BaScAl [P4/nmm, no. 129] | WC | mean density of states in a window of roughly ±0.2 eV centred on EF: 0.792 states/eV per atom